DFT results

compound  space group  system  functional  remark  γ (relative to bulk and molecular H2) [J m-2]
Ge5Si  P21  (001) surface, 11.8 Å film, hydrogen-capped  DFT-HSE06  doubtful: the cells may differ in a second way, such as a distortion that only some of them made, so their differences needn't come from the stated change  0.320
SiSn (10-10)  P-3m1  film thickness: 14.7 Å, termination: H  DFT-PBEsol  -  0.287
Ge2Si (100)  C2  film thickness: 8.3 Å, termination: H  DFT (LDA)  doubtful: it includes the strain energy of another functional's geometry  0.088
Sn2GeSi (010)  P2_1/m  film thickness: 4.3 Å, termination: H  DFT (LDA)  doubtful: it includes the strain energy of another functional's geometry  0.314
Ge3Si (110)  I-42d  film thickness: 4.0 Å, termination: H  MACE-MPA-0 (machine-learned potential)  -  0.200
SnGe3 (100)  C2  film thickness: 16.7 Å, termination: H  DFT-r2SCAN  -  0.364
diamond cubic Si (311)  Fd-3m  film thickness: 9.8 Å, termination: H  LAK  doubtful: it includes the strain energy of another functional's geometry  0.256
SnSi2Ge3  C2/m  (100) surface, 17.2 Å film, hydrogen-capped  DFT (LDA)  doubtful: it includes the strain energy of another functional's geometry  0.190
GeSi5 (010)  P2_1/m  film thickness: 5.8 Å, termination: H  DFT-PBEsol  -  0.190
Ge4Si (101)  I4_1/amd  film thickness: 11.8 Å, termination: H  DFT-PBEsol  -  0.307
SnGe5 (001)  P2_1/m  film thickness: 10.1 Å, termination: H  DFT-r2SCAN  -  0.292
Sn3Ge2Si  Cm  (010) surface, 8.6 Å film, hydrogen-capped  DFT-r2SCAN  -  0.389
Ge2Si3 (100)  C2/c  film thickness: 8.7 Å, termination: H  PET-MAD-S 1.6 (machine-learned potential)  -  0.471
SnGe2 (001)  I4_1/amd  film thickness: 4.5 Å, termination: H  DFT-HSE06  doubtful: it includes the strain energy of another functional's geometry  0.429
GeSi2  P21/m  (100) surface, 11.0 Å film, hydrogen-capped  DFT-r2SCAN  -  0.642
Ge-III (100)  -  film thickness: 11.9 Å, termination: H  DFT-r2SCAN  -  0.399
Sn3Ge4  C2/m  (100) surface, 14.1 Å film, hydrogen-capped  r²SCAN+SOC  doubtful: it includes the strain energy of another functional's geometry  0.412
SiGe  Cm  (010) surface, 7.9 Å film, hydrogen-capped  DFT-PBEsol  -  0.263
Sn2Si5 (001)  C2/m  film thickness: 9.2 Å, termination: H  PET-MAD-S 1.6 (machine-learned potential)  -  0.480
SnGe2Si2  C2/m  (001) surface, 11.0 Å film, hydrogen-capped  MACE-MPA-0 (machine-learned potential)  -  0.388
Si3Ge2Sn (100)  I-4m2  film thickness: 6.0 Å, termination: H  r²SCAN+SOC  doubtful: it includes the strain energy of another functional's geometry  0.227
SnSiGe2 (010)  Pmc2_1  film thickness: 7.1 Å, termination: H  DFT-HSE06  doubtful: it includes the strain energy of another functional's geometry  0.335